First-principles data

At the AM05 level, Ni3In2Ge (P6/mmm) shows a V/N of 15.8 A^3/atom.
At the r2SCAN meta-GGA level, In2AlAsSb2 (Imm2) shows a V/N of 30.8 A^3/atom.
At the DFT-LDA level, YSi2TaO8 (I-4m2) shows an effective mass of electrons of 1.78 m_0.
At the HSE06 hybrid DFT level, Cs4BeAs2 (R-3m) (on the lattice of Cs4BeP2) shows a lowest zone-centre optic mode frequency (negative when imaginary) of 30.56 1/cm.
At the DFT (PBEsol) level, CeCuGe (P63/mmc) ((0001) in-plane biaxial strain of -1.6%) shows a lowest zone-centre optic mode frequency (negative when imaginary) of 58.10 1/cm.
At the HSE06 hybrid DFT level, FrBiBr6 (R-3) ((11-20) in-plane biaxial strain of +0.75%) shows a lattice parameter c of 9.675 Å, a ρ of 4.623 g/cm^3, an average nearest-neighbor distance of 2.821 Å, a smallest first-neighbour distance of bismuth of 2.663 Å and a longest center-to-vertex distance in the Bi coordination polyhedron of 2.666 Å.
At the r2SCAN meta-GGA level, Zr2InSn (P4/mmm) (remark: doubtful) shows a Drude ħω_p (c-axis component) of 3.446 eV.
According to TM, Fe2Si (P-3m1) ((0001) in-plane biaxial strain of +0.5%) has a DOS within ~0.2 eV of EF of 0.445 states/eV per atom, a spin polarization near the Fermi level of 83.42 %, a largest atomic spin magnetic moment of 2.583 μ_B, a total energy per atom referenced to zero strain of 0.888 meV/atom and an avg. in-plane stress (+ = tension) of 2.869 GPa.